[RPBE] Zr diffusion along the Σ5 (210)[001] symmetric tilt grain boundary in fcc Cu (remark: the same calculation in r2SCAN missed its lab check; may depend on the cell's width): activation energy in the easiest direction minus the bulk value = 0.05 eV, activation enthalpy of s·δ·D_gb relative to volume diffusion, lowest-energy direction = -1.09 eV
[rev-vdW-DF2] reaction of adsorbed Hf(NH)I4 to give adsorbed Hf(HI)NI3 on a slab of HfN(100) terminated by Hf/N (remark: this method missed its lab check; the path's real top is probably higher; only an estimate, as no saddle converged): activation energy (E_a) relative to the adsorbed reactant state = 2.05 eV
[r²SCAN on r²SCAN+rVV10 geometries] SiOₓ glass (x = 1.75, simulated as Si40O70), one HF molecule, at one cell's bottleneck, in a ring of 7 Si and 5 O atoms, centred 2 Å from the nearest atom of the undisturbed glass, closest contact H to O 1.42 Å (remark: not checked against measurements; the glass is a bond-switching model): gas permeation barrier, taken as the maximum insertion energy along the easiest path through the glass with respect to the free gas = 0.45 eV, diffusion activation energy E_D (maximum along the most favourable pathway through the glass, measured from the most stable site) = 0.88 eV
[rev-vdW-DF2] hydroxylated m-HfO2(-111) with 2.3 terminal and 2.3 bridging OH groups per nm², band of the Hf-O stretch of OH bonded to two Hf (the lower in wavenumber of 2 such; one mode per cell) at the reacting site after the step O-HfCl3* + H2O → O-HfCl2(OH)* + HCl (earlier: HfCl4 binds at O-H and loses Cl as HCl), 1.3 nm² per periodic cell (remark: the product may have lower forms): d_avg of the bonds involved in the stretching mode = 2.161 Å
[TASK] O vacancy with added 2 H near the interface of SiO2 on the polar faces of 4H-SiC, 5.0 Å into a-SiO2 from interface 1 (a-SiO2 on Si-face (0001) 4H-SiC) (remark: one site in one model; shallow levels aren't counted): stable charge state q for all Fermi levels in the 4H-SiC gap = 0.00 e
[r2SCAN] amorphous Ga2O3, O vacancy holding two H (charge 0) (remark: not checked against measurements; a learned potential made the glass; with the core hole its sign may differ): mean of 8 per-site averages of the initial-state O 1s XPS binding energy shift for oxygen within 4 Å of the defect, with respect to the same atoms in its absence = 0.02 eV, ΔBE(O 1s) (initial state, with defect minus without for the same atoms, mean over O at r ≤ 4 Å from the defect, min over 8 sites) = -0.01 eV, initial-state O 1s ⟨E_B(with defect) − E_B(without defect)⟩ over the same O atoms within 4 Å of the defect (maximum of 8 sites) = 0.06 eV, 1σ of the initial-state O 1s ΔBE across 8 sites (mean over O within 4 Å of the defect, vs. the same atoms without the defect) = 0.03 eV
[HSE06] ordered Hf0.5Zr0.5O2 (#2), Cd(Hf), atomically ordered alloy, each species in equilibrium with its pure elemental phase (remark: a hybrid suits this metal reservoir poorly; not checked against measurements): formation energy (E_F = E_g/2) = 8.42 eV, most stable charge state with the Fermi level at midgap = -2 e, energy of formation for net charge 0 with the electron chemical potential at the VBM = 11.20 eV, energy of formation for net charge -2 with the electron chemical potential at the VBM = 13.87 eV
[r²SCAN on HSE06 geometries] zinc-blende carborundum, Ni(Si), 3C polytype, charge 0, spin 1, about Cs symmetry, nucleus: C with 4 Si at 1.88 to 1.89 Å, 4.76 Å from the atom with the most spin, mean of 4 alike: spin-up minus spin-down electron count in the atom's Voronoi cell = 0.024 electrons